Task: estimate the hybrid DFT (HSE06) result for a neutral Au vacancy in La2Au2Al [P4/mbm] (30-atom cell, from the pure elements) (remark: doubtful: it includes the strain energy of another functional's geometry).
Answer: formation energy E_f 1.58 eV

Task: estimate the DFT (r2SCAN) result for a cubic SnIn3(111) slab [Pm-3m] (8.1 Å thin film).
Answer: mean nearest-neighbor separation 3.292 Å, film thickness measured between the outermost atomic centers 5.574 Å and shortest interatomic distance 3.221 Å

Task: estimate the PET-MAD-S 1.6 (machine-learned potential) result for trigonal AlBaSiH [P3m1].
Answer: cell volume per atom 21.2 A^3/atom

Task: estimate the DFT-PBEsol result for a neutral As vacancy defect (site 5 of 5) in monoclinic Ga4In2PAs5 [Cm] (36-atom host supercell) (remark: doubtful).
Answer: total spin moment m_s of the cell 0.444 Bohr magnetons and maximum spin magnetic moment on a single atom 0.035 Bohr magnetons

Task: estimate the rev-vdW-DF2 result for tetragonal Ir2Mg2Si [P4/mbm].
Answer: computed band-gap energy 0.00 eV

Task: estimate the DFT-PBEsol result for a Sb substitutional on Si in tetragonal Hf3Si2 [P4/mbm] (substituted fraction x = 1/12).
Answer: substitutional energy 1.17 eV

Task: estimate the HSE03 result for a monoclinic Hf2Cr2C3(001) slab [C2/m] (4.8 Å thin film).
Answer: DOS within ~0.2 eV of E_F 0.436 states/eV per atom, spin polarisation near the Fermi level -1.56 % and maximum spin magnetic moment on a single atom 2.057 Bohr magnetons

Q: What does DFT-PBEsol give for Na substituting for Ca in CaIrInGa2Al [Pmma] (1 in 4)?
A: The substitutional energy is 1.40 eV.

Task: estimate the DFT (LDA) result for VCr [Imma].
Answer: DOS within ~0.2 eV of E_F 0.778 states/eV per atom and Fermi velocity averaged over the Fermi surface 4.200 10⁵ m/s

Q: What does optPBE-vdW give for a neutral As vacancy defect (5-fold site) in tetragonal InIr4La2As3 [P-4m2] (30-atom host supercell)?
A: The DOS within ~0.4 eV of E_F is 0.461 states/eV per atom.

Task: estimate the DFT (r2SCAN) result for cubic cadmium oxide [Pm-3n].
Answer: ΔE_f -1.09 eV atom⁻¹
Experimentally, CdO (fcc, Fm-3m) has a formation enthalpy of -258.2 kJ/mol (298 K).

Q: What does DFT-PBEsol give for a trigonal Co9MoTa2(0001) slab [P-3m1] (12.4 Å thin film)?
A: The electron work function is 5.08 eV.